Computed values

According to MACE-MPA-0 (machine-learned potential), MgZn₂In₂O₆ [R3m] (+2% biaxial strain parallel to (112̄0)) has an atomic volume of 13.5 Å³ per atom. According to optB86b-vdW, CsCuI₂ [P4/nmm] has an atomic volume of 37.2 Å³ per atom.